{"compound": "MgCu2In", "space_group": "P63/mmc", "system": "Ag substituting for Cu, 1 in 12", "method": "HSE06 hybrid DFT", "density of states within about 0.4 eV of the Fermi energy [states/eV per atom]": 0.252}
{"compound": "rhombohedral Li2PdTeO6", "space_group": "R3, rhombohedral", "system": "As atom occupying a Te lattice site, substitution level 1/4", "method": "r2SCAN meta-GGA", "lattice parameter along the a axis [Å]": 5.087, "unit-cell parameter c [Å]": 14.22, "⟨d⟩ from the doped site to its 6 NNs [Å]": 1.840, "relative variation of the volume per atom [%]": -1.809}
{"compound": "rhombohedral CaB2SiO6", "space_group": "R-3, rhombohedral", "system": "S atom occupying an O lattice site, x_S = 16.7%", "method": "DD-r2SCANH", "calculated widest gap in the density of states around E_F [eV]": 6.895, "calculated energy of the lowest unoccupied state relative to the highest occupied state [eV]": 6.895}
{"compound": "NiSnBi", "system": "(11-20) film, about 8 Å thick (on the ordered crystal's own axes), with In for the outermost Sn", "method": "DFT (PBEsol)", "density of states within about 0.2 eV of the Fermi energy [states/eV per atom]": 0.685}
{"compound": "orthorhombic Ag5RhCo6Al4", "space_group": "Fmm2, orthorhombic", "method": "PBEsol+DMFT", "largest lasting magnetic moment of any d shell in the paramagnetic regime [Bohr magnetons]": 1.370, "largest instantaneous d-shell magnetic moment [Bohr magnetons]": 1.760, "ratio of the quasiparticle effective mass to the band mass": 3.477}
{"compound": "monoclinic Sr2HfPbO6", "space_group": "P21/c, monoclinic", "system": "(010) facet, 5.9-Å-thick slab", "method": "HSE06 hybrid DFT", "electron affinity [eV]": 2.70}
{"compound": "TaWSSe3", "space_group": "P3m1", "system": "neutral W vacancy (next to 6 Se), 36-atom cell", "method": "r2SCAN+rVV10", "mean radial shift ⟨Δr⟩ of the defect's first neighbours (negative if inward) [Å]": 0.031, "maximum displacement of a host atom from its unrelaxed position [Å]": 0.060}
{"compound": "TiNbSi4", "space_group": "C2/m", "system": "(001) surface, 7.2 Å film", "method": "DFT (PBEsol)", "work function φ [eV]": 4.46}
{"compound": "A15 Ta3Au", "system": "As atom occupying an Au lattice site, substitution level 1/8", "method": "DFT-LDA", "density of states within about 0.4 eV of the Fermi energy [states/eV per atom]": 0.995}
{"compound": "orthorhombic ScHfNi", "space_group": "Pnma, orthorhombic", "system": "(001) facet, 15.3-Å-thick slab", "method": "DFT (PBEsol)", "surface energy γ [J/m^2]": 1.85}
{"compound": "Cr3AgO8", "space_group": "P-1", "system": "Mo substituting for Cr (6-fold site), 1 in 9", "method": "DFT-LDA", "remark": "doubtful: the moment doesn't fit the electron count, so bands are partly filled on this k-mesh", "calculated energy of the lowest unoccupied state relative to the highest occupied state [eV]": 0.000}
{"compound": "tetragonal TbAu2Si2", "space_group": "I4/mmm, tetragonal", "method": "DFT (PBEsol)", "E_f [eV atom⁻¹]": -0.65}